DFT results

Task: estimate the HSE06 hybrid DFT result for the (V<sub>O</sub>–Sc<sub>Hf</sub>) defect complex in ordered Hf<sub>0.5</sub>Zr<sub>0.5</sub>O<sub>2</sub> in Pc, #7 (polar orthorhombic phase, Hf and Zr in alternate (001) planes, charge +2, spin 1/2, on the O site with 2 Hf and 1 Zr at a mean 2.11 Å, about C1 symmetry, nucleus: Zr with 7 O at 2.09 to 2.22 Å, 2.17 Å from the atom with the most spin) (remark: the isotropic part is numerically unsure by about 3 MHz; the isotropic part lacks core polarization).
Answer: isotropic hyperfine parameter a for zirconium-91 12.1 MHz

Task: estimate the ωB97M-V/SMD//B3LYP-D4 result for aqueous H<sub>2</sub>O<sub>2</sub>/F⁻ oxidation of the Ge-Si bond in a Ge(SiH<sub>3</sub>)<sub>3</sub>-SiH<sub>3</sub> cluster representing SiGe (nonconcerted oxidation, 3 additional explicit H₂O, 1 M preformed etchant complex) (remark: this method missed its lab check; the change with temperature is unreliable; ωB97M-V's barriers for Ge and SiGe are far above those from measured etch rates).
Answer: largest free energy barrier at 80 °C measured from the reactants or any preceding minimum 91.2 kJ mol⁻¹ and log10(k<sub>Eyring</sub>/s⁻¹) per bond at 80 °C with 1 mol/L pre-associated etchant -0.6

Task: estimate the LAK on r2SCAN geometries result for an O atom (bonded to 1 In, 1 Ga and 1 Zn at 1.80 to 2.05 Å) in amorphous oxide with a metal composition of In:Ga:Zn = 2:1:2 (sample 7, generated by quenching, no defect introduced) (remark: such values missed their lab check; a learned potential made the glass).
Answer: ¹⁷O C_Q 4.54 MHz

Task: estimate the DD-r2SCAN result for the (F<sub>i</sub>–V<sub>Si</sub>) defect complex in 4H-SiC (at the h site of Si, total magnetic moment 1 μ_B for q = 0 and 2 μ_B for q = -1) (remark: the spin is unsure; may be a broken-symmetry spin state; such barriers missed their lab check, and real ones can be far lower).
Answer: ΔE<sub>b</sub> for h⁺ capture (Marcus), initial charge state -1 2.08 eV

Task: estimate the DFT (PBEsol) result for antipolar orthorhombic Pbca ZrO<sub>2</sub> with a cerium cation fraction of 12.5% (0% biaxial strain relative to the polar phase's (001) plane, lowest-energy orientation for this phase, one Zr<sub>28</sub>Ce<sub>4</sub>O<sub>64</sub> SQS cell) (remark: not checked against measurements).
Answer: min(a<sub>pc</sub>, b<sub>pc</sub>, c<sub>pc</sub>) 5.084 Å, pseudocubic lattice parameter b<sub>pc</sub>, with a<sub>pc</sub> ≤ b<sub>pc</sub> ≤ c<sub>pc</sub> 5.102 Å and longest pseudocubic lattice parameter 5.290 Å

Q: What does r2SCAN+rVV10 give for rock salt Al0.75Sc0.25N with As on 4.17% of the anion sites (stress-free, one quasi-random Al36Sc12N46As2 cell)?
A: The effective number of nearest neighbors of As is 5.9 and the mean bond distance of As to its bonded neighbours is 2.366 Å.

Task: estimate the PBEsol ΔSCF on r2SCAN+rVV10 geometries result for a Mg atom (bonded to 6 C, and to F of the surface) of intact adsorbed MgCp2 on fluorinated monoclinic HfO2(-111), with 18.3 F per nm² (coverage 0.76 per nm²) (remark: not checked against measurements; the surface is metastable, as it has a lower form; partly dissociated, with a bond stretched by over 18%; a bond of the surface opens).
Answer: Mg 2p3/2 CLS relative to Mg with 10 C neighbors in gaseous Mg(C5H5)2 0.98 eV

Q: What does rev-vdW-DF2 give for Ti(CH<sub>2</sub>)(CH<sub>3</sub>)/Ti<sub>5</sub>Si<sub>3</sub>(0001) with mixed Si/Ti termination (remark: the program warned about an electronic state; some starts fell apart, so it may be short-lived)?
A: The q<sub>ads</sub> (Bader) is -0.62 e, the Δφ on adsorption at 1.44 nm² per adsorbate is -0.44 eV and the largest harmonic frequency of the adsorbed species is 2988 1/cm.

Task: estimate the DFT (PBEsol) result for the band of the Si-O stretch of OH bonded to Si (the lower in wavenumber of 2 such; one mode per cell) at the reacting site after the step O-SiMe3* + SiH(NMe2)3 → O-SiH(NMe2)2* + SiMe3(NMe2) (earlier: SiMe3(NMe2) binds at O-H and loses NMe2 as HNMe2) on α-cristobalite SiO2(101) with 4.9 single silanols per nm² (1.6 nm² cell) (remark: such values missed their lab check in r2SCAN+rVV10; the product may have lower forms).
Answer: wave number (harmonic) 896 1/cm

Q: What does HSE06 hybrid DFT give for a Si dangling bond (backed by three Si, a centre of the Pb family) with added SH near the interface of Si<sub>4</sub>O<sub>5</sub>N<sub>2</sub>/Si(001) (z = 0.9 Å into Si, with z = 0 at interface 1) (remark: one site in one model; the passivant also bonds to other atoms)?
A: The total spin magnetization in charge state +1 is 1 Bohr magnetons and the largest Hirshfeld-projected spin on any one atom, an Si atom, charge state +1 is 0.16 Bohr magnetons.

Q: What does r2SCAN ΔSCF on r2SCAN+rVV10 geometries give for a surface O atom (bonded to H and 3 La; donating an H bond to O; 0.8 Å below the adsorbate-free surface's top heavy atom) beside reacted HCOOH (split into CHO2 (on La) and H (on O)) on hydroxyl-covered hexagonal La<sub>2</sub>O<sub>3</sub>(0001) bearing 10.0 OH groups per square nanometer (areal coverage of 0.83 per square nanometer) (remark: its lab check passed, but had no case like this; one of several forms of this termination; the surface is metastable, as it has a lower form; the substrate's O line converged slowly; other products may be lower)?
A: The initial-state contribution to the O 1s core-level shift relative to the substrate peak is 0.66 eV.

Q: What does PBE0-D3(BJ)//ωB97X-D3(BJ) give for an intermediate of the gas-phase protolysis MoCp2Cl2 + N2H4 → Mo(NH2NH)Cp2Cl + HCl (singlet state, with the old H-N and the new Mo-N as its only reacting bonds) (remark: not checked against measurements)?
A: The relative enthalpy at 298 K (vs. separated reactants) is -39.0 kJ mol⁻¹.

Q: What does HISS give for Rh on Ga's site in β-Ga2O3 in C2/m (on the Ga site with 6 O neighbours at a mean 2.00 Å, net spin 2 μB at charge +2 and 1 μB at charge +1) (remark: this method missed its lab check)?
A: The (2+/1+) level relative to the valence band maximum is 0.50 eV and the (2+/1+) level's depth below the conduction band minimum is 4.89 eV.

Q: What does HSE06 hybrid DFT give for Si on N's site next to Ti on Si's site in β-Si3N4 in P63/m (charge +2, spin 3/2, on the N site with 3 Si at a mean 1.74 Å, about Cs symmetry) (remark: the ground state is unsure)?
A: The net spin magnetization summed over all N sites is 0.35 electrons, the net spin magnetization summed over all Si sites is 0.49 electrons and the net spin magnetization summed over all Ti sites is 2.16 electrons.

Q: What does r2SCAN+rVV10 give for NH<sub>2</sub>/Si(111):F, with each top-layer Si bonded to a single F (molecular adsorbate, areal density 0.87 nm⁻²) (remark: not checked against measurements; an idealized termination)?
A: The binding energy to the surface (negative if bound) is -1.87 eV.

Task: estimate the LAK on r2SCAN geometries result for an O atom (bonded to 1 Ga and 3 Zn at 1.87 to 2.22 Å) in amorphous ternary oxide containing gallium and zinc in a mole ratio of 2 to 1 (sample 7, generated by quenching, no defect introduced) (remark: such values missed their lab check; a learned potential made the glass; the sign means little, as η is near 1).
Answer: ¹⁷O C_Q -2.30 MHz